Calculated properties

With harmonic transition-state theory on r2SCAN+rVV10//rev-vdW-DF2, we obtain for the reaction CH3OH* → CH3O* + H* on Ru(0001) precovered with 1.9 (MeCp) per nm² (1.59 nm² cell) (remark: the same calculation in rev-vdW-DF2 missed its lab check on clean surfaces' barriers; any barrier to entering the layer is left out) a log₁₀ of the reaction probability per gas-surface collision at 300 °C, without blocking by the layer of -1.6.

With DD-r2SCAN, we obtain for the complex formed by calcium at the gallium position and a gallium vacancy defect (Ca_Ga–Vac_Ga) in beta-gallium oxide (C2/m) (first Ga site 4-coordinate by O, mean 1.84 Å, second Ga site 6-coordinate by O, mean 2.00 Å, spin-only moments 0 μB (charge -2) and 1 μB (charge -3), charge -2 in a higher-lying local minimum) (remark: one charge is never the lowest (negative U); may be a broken-symmetry spin state; the pair isn't bound at some charges; an unsure charge correction) a (2-/3-) CTL above the VBM of 2.47 eV and a (2-/3-) CTL below the CBM of 3.07 eV.

With PBEsol on rescaled r2SCAN geometries (VASP), we obtain for substitutional B solute on the In site at a coherent (111) twin boundary in indium phosphide (F4̄3m) (rotational twin, defect charge q = 0) (remark: not checked against measurements; a relaxation didn't converge) a segregation energy at the site closest to the fault plane (negative = bound) of 0.046 eV and a minimum segregation energy among sites near the fault, negative if attractive of -0.024 eV.

Calculations on gaseous Pd(acac) (name: (acetylacetonato)palladium) with G0W0@ωB97X-D3(BJ)//ωB97X-D3(BJ) (remark: not checked against measurements) yield a binding energy of occupied level 19, counted from the highest, with levels of like energy grouped of 14.9 eV, a binding energy of occupied level 20, counted from the highest, with levels of like energy grouped of 15.9 eV, a binding energy of occupied level 21, counted from the highest, with levels of like energy grouped of 16.2 eV, a binding energy of occupied level 22, counted from the highest, with levels of like energy grouped of 17.3 eV, a binding energy of occupied level 23, counted from the highest, with levels of like energy grouped of 19.1 eV and a binding energy of occupied level 24, counted from the highest, with levels of like energy grouped of 22.3 eV.

Calculations on the deprotonation of aqueous [Fe(C₃H₄N₂)₂(H₂O)₄]³⁺ to give [Fe(C₃H₄N₂)₂(OH)(H₂O)₃]²⁺ and H⁺ (ligand, in any protonation state: imidazole) with PBE0-D3(BJ)/SMD//B3LYP-D4 with 12 explicit outer waters (remark: the same calculation in ωB97M-V/SMD missed its lab check; the method's mean absolute error on like measurements is 2.2 log units) yield a pKa value at 25 °C of 2.4.

Calculations on gaseous NiH(iPr-amd) (name: (N,N'-diisopropylacetamidinato)hydridonickel) with binary-encounter-Bethe (BEB) theory on Hartree-Fock orbitals with an ωB97M-V threshold (remark: not checked against measurements; its ionization threshold is unsure) yield an electron collisional ionisation rate coefficient in a Maxwellian plasma with kT_e = 2 eV of 7.8e-16 m³/s, an electron collisional ionisation rate coefficient in a Maxwellian plasma with kT_e = 3 eV of 5.3e-15 m³/s, an electron collisional ionisation rate coefficient in a Maxwellian plasma with kT_e = 5 eV of 3.2e-14 m³/s and an electron collisional ionisation rate coefficient in a Maxwellian plasma with kT_e = 10 eV of 1.7e-13 m³/s.

Calculations on Si-N bond rupture at SiF₂-NH in the SiF₂NH(SiH₂NH) ring by F⁻ in aqueous solution, as a cluster model of SiN_x (associative pathway, 3 additional explicit waters, etchant concentration 1 mol/L) with DLPNO-CCSD(T)/CBS//B3LYP-D4 plus ωB97M-V/SMD solvation (remark: this method missed its lab check) yield a Gibbs free energy change from the separated reactants to the product complex at 25 °C of -117.3 kJ/mol.

Calculations on the complex formed by carbon at the oxygen position and the copper interstitial (C_O–Cuᵢ) in α-alumina (charge +1, spin 1, about C1 symmetry, nucleus: C with 1 Cu at 1.89 Å and 4 Al at 1.97 to 2.11 Å, part of the defect and with the most spin) with DD-PBE0 on HSE06 geometries yield an A_iso(¹³C) of 29.5 MHz, a ¹³C anisotropic hyperfine parameter b (A∥ = a + 2b) of 26.5 MHz and a ∫(ρ↑ − ρ↓) dV over the atom's Voronoi cell of 0.912 electrons.

Calculations on an O atom (bonded to 4 In; 2.72 Å from the defect) at an O vacancy with one H 3.2 Å away (charge -1; as H on metal; the missing O was bonded to 4 In; the metals nearest to the vacant site are In at 1.8 Å, In at 1.8 Å, In at 2.4 Å, In at 3.8 Å and In at 3.8 Å) in amorphous indium gallium oxide with an atomic In:Ga ratio of 3:1 with LAK on r2SCAN geometries (remark: such values missed their lab check; a learned potential made the glass; metals trap two of the electrons, and in HSE06 such forms are almost never as stable as charge +1) yield a ¹⁷O C_Q of 0.74 MHz.

With r2SCAN-D4/SMD//B3LYP-D4 with no outer waters, we obtain for the aqueous conversion of [Sn(C2H8NO)2(OH)2]²⁺ (distorted seesaw, singlet, ligand bound by 2 alcohol OH, protonated at amine N ×2 and coordinated alcohol O ×2) to [Sn(C2H7NO)2]²⁺ (seesaw, singlet, ligand bound by 2 alcohol OH and 2 amine N, protonated at coordinated alcohol O ×2) (balanced by liquid water; ligand, in any protonation state: ethanolamine) (remark: not checked against measurements) a standard ΔG at 25 °C of 4.2 kJ/mol.

Calculations on a shorted metal-ferroelectric-metal structure of Pca2_1 Hf₀.₅Zr₀.₅O₂(001) with Ti-terminated TiN(111) as top and bottom electrodes (8 cation planes thick, ordered alloy, rock-salt TiN strained to fit the film, single domain, polarization counted from cubic fluorite, with Si in place of all the outermost cations at its top interface, polarized toward the top interface) with LDA on r2SCAN+rVV10 geometries (remark: not checked against measurements; an interface reacted; the reference film became distorted at an interface) yield a Δ(E_CBM − EF) at the top interface relative to the stoichiometric termination of 0.00 eV.

With rev-vdW-DF2, we obtain for AlHBr₂ on Al-terminated D0₂₃-ZrAl₃(110) a ΔZPE of adsorption of 0.02 eV, a net adsorbate charge (Bader partitioning of the electron density) of -1.25 e, a change in work function due to adsorption of one adsorbate per 1.47 nm² of 0.26 eV and a highest harmonic vibrational frequency of the adsorbate of 1297 cm^-1.

With B3LYP-D4/C-PCM, we obtain for the intermediate in the aqueous cleavage of the In-As bond of In(OH)2(H2O)-AsH2 (a cluster model of InAs) by acid hydrolysis with H3O⁺ (1 further explicit water, etchant at 1 mol/L, hydrolysis; at this point: with the bond whole and no new group other than water on the metal) an In–As distance to the leaving group of 2.641 Å.

With TASK, we obtain for interstitial H near the interface of amorphous HfO2 on amorphous Al2O3 (2.7 Å into the amorphous HfO2 from interface 1, bonded to 1 O at charge +1, bonded to 2 Hf at charge -1) (remark: one site in one model; shallow levels aren't counted; includes a wider rearrangement of the stack; its depth differs with its charge) an equilibrium trap charge state with EF at Ev of a-HfO₂ of 1 e and a stable charge state at the CBM of amorphous HfO₂ of -1 e.

Calculations on boron at the phosphorus position (B_P) in ordered In₀.₅Al₀.₅P (P4̄m2) with r2SCAN with HSE06 band edges (remark: such peaks were too low in GaN) yield a vertical emission energy for radiative electron capture by the -1 state of 0.91 eV.

With DFT (r2SCAN), we obtain for a Ga atom (with a share of the trapped electrons; neighbours O at 1.84, 1.89 and 1.93 Å; nearest metal Ga at 2.44 Å; 1.74 Å from the defect) at an O vacancy holding one H (charge -1; as H on metal; the missing O was bonded to 2 Ga and 1 Zn; nearest metals Ga at 1.5 Å, Ga at 1.7 Å, Zn at 2.1 Å, Zn at 3.2 Å and Zn at 3.4 Å) in amorphous mixed oxide of indium, gallium and zinc in the atomic proportions 1:1:2 (remark: a learned potential made the glass; metals trap two of the electrons, and in HSE06 such forms are almost never as stable as charge +1) a s-electron gain inside the atomic sphere vs. the same atom with no defect of 0.07.